DFT results

LaAl2GaN4 (Pmm2) by PBEsol → B_0 152 GPa
monoclinic SnPtS2TeSe (C2/m) by rVV10 → B_0 39 GPa
tetragonal W2V3MoCr2 (I4mm) by PBEsol → B_0 259 GPa
orthorhombic ordered Ga0.5Al0.5Sb (Pmc21) by PET-MAD-S 1.6+D3(BJ) (machine-learned potential) → B_0 52 GPa
trigonal Ti2NbAl9 (P-3m1) by PBEsol → B_0 118 GPa
tetragonal MgLaIrGe2 (I-4m2) by PBEsol → B_0 110 GPa
monoclinic Ga4N2PSb (Cm) by SevenNet-l3i5 (machine-learned potential) → B_0 45 GPa
tetragonal Cs2SnCl2I2 (I4/mmm) by PBEsol → B_0 16 GPa
tetragonal Ag2WTe4 (I-42m) by BEEF-vdW → B_0 12 GPa
full-Heusler TiRu2Si by PET-OMAD-S (machine-learned potential) → B_0 242 GPa
orthorhombic TaTi3Mo4 (Pmmm) by PET-OMat-S (machine-learned potential) → B_0 179 GPa
rhombohedral Ca2Pd3In (R-3m) by MACE-MPA-0 (machine-learned potential) → B_0 71 GPa